First-principles data

At the DFT (LDA) level, the (1 1 0) facet of CaZnIn4 (Cmcm, #63) (13.0 Å film) (remark: doubtful: it includes the strain energy of another functional's geometry) shows a surface formation energy of 0.80 J m-2.

According to OFR2, arsenic replacing bismuth in tetragonal scheelite bismuth vanadate (1 in 4) has a computed largest eigenvalue gap in the neighborhood of the Fermi level of 2.422 eV and a computed E_LUMO − E_HOMO of 2.422 eV.

According to DFT (r2SCAN), Hf2TiO6 (P42/mnm, #136) has a computed band gap of 3.07 eV.

According to HSE06+D3(BJ), a two-dimensional crystal of Ni2PTe2 (P63/mmc, #194) (3 layers) has a density of states within about 0.2 eV of the Fermi energy of 0.382 states/eV per atom.

According to DFT (r2SCAN), a film, in (110) orientation, of RhCu4Al5 (about 9 Å thick ({310} on the underlying cubic axes)) has a work function φ of 4.30 eV.

At the DFT (PBEsol) level, chlorine replacing sulfur (next to 2 Ba, 3 K and 1 Th) in K2BaThS4 (P2/m, #10) (1 in 16) (remark: doubtful: the moment doesn't fit the electron count, so bands are partly filled on this k-mesh) shows a net spin magnetization integrated over the cell of 0.642 Bohr magnetons and a maximum spin magnetic moment on a single atom of 0.045 Bohr magnetons.

According to B3PW91, platinum replacing beryllium in β-beryllium oxide (1 in 32) has a computed largest eigenvalue gap in the neighborhood of the Fermi level of 2.683 eV, a computed E_LUMO − E_HOMO of 2.594 eV, a net spin magnetization integrated over the cell of 2 Bohr magnetons and a maximum spin magnetic moment on a single atom of 1.307 Bohr magnetons. Measurements on undoped BeO (P63mc) find a band gap of 10.4 eV.

According to DFT (PBEsol), NiTi2O5 (Cmcm, #63) has an electron band mass of 2.03 m_e.

According to DFT (PBEsol), the (1 0 0) facet of ordered In0.6Ga0.4Te0.6Se0.4 (I4/mmm, #139) (8.3 Å film) has a ⟨dNN⟩ of 2.711 angstrom, a slab thickness d between the centres of the outermost atoms of 8.368 angstrom and a minimum nearest-neighbour distance of 2.457 angstrom.

According to hybrid DFT (HSE06), the (1 1 0) facet of A15 tungsten (15.1 Å film) has a work function φ of 4.73 eV. In the lab, W (Im-3m) shows a work function of 5.22 eV (single crystal, (110) face, field emission).

At the DFT (r2SCAN) level, the (101) surface of Ca5Zn4Ga (P4/mmm) (3.5 Å film) shows a work function φ of 3.07 eV.

At the TPSS level, nitrogen replacing oxygen (site 8 of 9) in Pb3ZrTi2O9 (Pm, #6) (11.1% N) shows a computed largest eigenvalue gap in the neighborhood of the Fermi level of 1.828 eV and a computed E_LUMO − E_HOMO of 0.000 eV.

At the DFT (PBEsol) level, a film, in (010) orientation, of TiVO4 (about 8 Å thick ({100} on the underlying tetragonal axes)) shows a work function φ of 4.59 eV.

At the DFT (PBEsol) level, ordered RuNi3Si0.5Ge1.5 (Pm, #6) shows a density of states within about 0.4 eV of the Fermi energy of 0.634 states/eV per atom and a mixing energy relative to RuNi3Ge2 and RuNi3Si2 in the Pmc21 structure of -3.647 meV per atom.

According to DFT (r2SCAN), the (10-10) facet of La6AlTe2 (P-62m, #189) (7.5 Å film) has a work function φ of 2.90 eV.

According to optB88-vdW, PdNb2Se3S3 (Cm) (remark: doubtful: it includes the strain energy of another functional's geometry) has a mixing energy relative to PdNb2S6 and PdNb2Se6 in the C2/m structure of -3.279 meV per atom.

At the DFT (r2SCAN) level, a neutral Ga vacancy in Ir7Ga (Fm-3m) (32-atom cell, Ga-rich) (remark: doubtful) shows a formation energy of 2.18 eV.

At the AM05 level, arsenic replacing oxygen (4-fold site) in orthorhombic perovskite lanthanum yttrium oxide (1 in 24) (remark: doubtful: it includes the strain energy of another functional's geometry) shows a substitution energy E_sub of 7.49 eV.

At the MACE-MPA-0 (machine-learned potential) level, arsenic replacing silicon in MnCo2Si (P4/mmm, #123) (1 in 8) shows a substitution energy E_sub of 1.21 eV.

At the rMS-RPBEl level, a neutral vacant cobalt site in FeCo2S4 (I41/amd, #141) (28-atom cell) shows a density of states within about 0.4 eV of the Fermi energy of 0.657 states/eV per atom.

According to optPBE-vdW, the (1 0 1) facet of V5Cr4Zn (P4/mmm, #123) (11.4 Å film) has a work function φ of 4.03 eV.

At the optB88-vdW level, Cr3Si-type Nb3Pt shows a density of states within about 0.4 eV of the Fermi energy of 1.121 states/eV per atom.

At the PBE0 level, sulfur replacing oxygen (site 1 of 7) in α-sodium dichromate (1 in 28) shows a computed largest eigenvalue gap in the neighborhood of the Fermi level of 3.860 eV and a computed E_LUMO − E_HOMO of 3.860 eV.

At the vdW-DF2 level, a neutral cobalt self-interstitial in BaCoS2O8 (C2/m, #12) (36-atom cell, from the pure elements) (remark: doubtful: it includes the strain energy of another functional's geometry) shows a formation energy of 2.77 eV.

At the vdW-DF3-opt2 level, the (10-10) facet of Ti6CoSe2 (P-62m, #189) (5.9 Å film) shows a density of states within about 0.2 eV of the Fermi energy of 1.420 states/eV per atom.

At the HISS level, the (1 0 0) facet of KMoPO5Cl (P4/nmm, #129) (9.7 Å film) shows an IP of 7.44 eV.

According to DFT (r2SCAN), the (110) surface of Ir2ZnGa (P4/mmm) (12.7 Å film) (remark: doubtful) has a density of states within about 0.2 eV of the Fermi energy of 0.501 states/eV per atom.

At the hybrid DFT (HSE06) level, Cs2CdGeSO3 (P1) shows a mixing energy relative to Cs2CdGeO4 and Cs2CdGeS4 in the I-4 structure of 3.837 meV per atom.

At the DFT (LDA) level, La3SnSb2 (Immm, #71) (remark: doubtful: it includes the strain energy of another functional's geometry) shows a ΔHf of -0.99 eV/atom.

At the DFT (PBEsol) level, a neutral vacant magnesium site in MgMn2Te4 (I41/amd, #141) (28-atom cell) shows a density of states within about 0.4 eV of the Fermi energy of 0.576 states/eV per atom, an electron spin polarization in an energy window around EF of 27.67 %, a net spin magnetization integrated over the cell of 29.85 Bohr magnetons and a maximum spin magnetic moment on a single atom of 3.824 Bohr magnetons.

According to hybrid DFT (HSE06), the (1 0 0) facet of barium yttrium tantalate (I4/m, #87) (5.9 Å film) has a surface formation energy of 0.97 J m-2.

According to OFR2, A15 niobium-germanium (Pm-3n, #223) has a density of states within about 0.4 eV of the Fermi energy of 1.103 states/eV per atom.